| compound | symmetry | system | functional | remark | result |
|---|---|---|---|---|---|
| SrZnB₂O₅ | C2, #5 | - | r²SCAN+D4 | - | volume per atom 11.7 Å3/atom |
| LuFeO3 | R-3c | - | PBEsol | doubtful | highest Γ-point phonon frequency of the simulation cell 635.1 cm⁻¹ |
| ordered Ba₀.₅Ca₀.₅O | P4/mmm, #123 | - | LDA | - | lowest q = 0 optical phonon frequency ν_opt (minus sign if imaginary) -224.1 cm⁻¹ |
| GaAlBAs₃ | P3m1, #156 | -3% biaxial strain in the (0001) plane | PBEsol | - | volume per atom 18.7 Å3/atom |
| MgPb₃Sn₂Te₆ | P3m1, #156 | - | PBEsol | without LO-TO splitting | highest phonon wavenumber at q = 0 (without LO–TO splitting) 200 cm⁻¹ |
| ordered Hf₀.₅Zr₀.₅RhAs | R3m, #160 | - | WC | - | harmonic mean of the directional hole effective masses 0.309 m₀ |
| ordered Sn₀.₅Ge₂.₅C | R3m, #160 | -1.5% biaxial strain in the (0001) plane | PET-OMAD-S (machine-learned potential) | - | E_strained − E_unstrained 4.326 meV/atom; average in-plane normal stress (+ tensile, − compressive) -2.499 GPa |
| CaLa₂TiO₆ | R3, #146 | - | PBEsol | - | volume per atom 13.5 Å3/atom |
| LaGa3Al | I4mm | - | HSE06 | - | electronic DOS in a window of about ±0.2 eV centered on the Fermi energy 0.285 states/eV per atom; second-order elastic constant C11 66.54 GPa; second-order elastic constant C12 86.67 GPa; second-order elastic constant C13 53.97 GPa; second-order elastic constant C33 120.6 GPa; second-order elastic constant C44 51.35 GPa |
| CuScCl₄ | I4̄, #82 | - | PBEsol | doubtful: it relaxed to a cell whose proportions differ from the given one's by over 8% | volume per atom 26.0 Å3/atom |
| Sr₂CaS₃ | P3̄m1, #164 | - | r2SCAN | - | polycrystalline shear modulus in the Voigt-Reuss-Hill approximation 37.09 GPa; E_Hill 90.84 GPa; second-order elastic constant C11 101.2 GPa; second-order elastic constant C12 28.33 GPa; second-order elastic constant C13 35.08 GPa |
| In3Al2N4As | R3m | - | PBEsol | - | volume per atom 15.6 Å3/atom |
| NbW₂Mo₅ | I4/mmm, #139 | - | PBEsol | - | enthalpy of formation -0.06 eV/atom |
| ordered Hg₀.₂Zn₀.₈S₀.₂Se₀.₈ | R3m, #160 | +1% biaxial strain in the (10-10) plane | r2SCAN | without LO-TO splitting | highest phonon wavenumber at q = 0 (without LO–TO splitting) 311 cm⁻¹ |
| ordered Rb₀.₅K₀.₅Sr₀.₇₅Ca₀.₂₅As | Fmm2, #42 | - | PBEsol | - | volume per atom 36.8 Å3/atom |
| SrCu₂O₂ | I4₁/amd, #141 | -1.6% uniaxial strain along [110] | r²SCAN+D4 | doubtful: the differences between the cells may be largely numerical noise or rounding | direction-averaged optical dielectric constant 5.623 |